formula	symmetry	method	shear modulus μ [GPa]	Young modulus [GPa]	negative ratio of transverse to axial strain	density ρ [g/cm³]	bulk modulus under hydrostatic loading [GPa]	universal elastic anisotropy (A_U)
CoIr2	Cm	r2SCAN meta-GGA	157	403	0.28	18.4	308	0.14